We ran ωB97X-D3(BJ) on gaseous Zr(OtBu)4⁺ (doublet, cation of: tetrakis(tert-butoxo)zirconium) and found that its minimum center–ligand bond length r(Zr–O) is 1.885 angstrom, its longest Zr–O distance from the central atom to a ligand is 2.206 angstrom, its smallest oxygen–zirconium–oxygen angle is 105 degrees and its θ_max(O–Zr–O) is 113 degrees. When gaseous Zr(OMe)4(NH2Me) is calculated with PBE0-D3(BJ), the smallest Zr-O interatomic distance, central atom to ligand is 1.932 angstrom, the d_max(Zr-O), center to ligand is 1.975 angstrom, the interatomic distance between the central zirconium atom and the nitrogen atom of the ligand is 2.450 angstrom, the intrinsic atomic orbital charge on the central Zr is 1.61 e and the Bader charge of the central Zr atom is 2.65 e.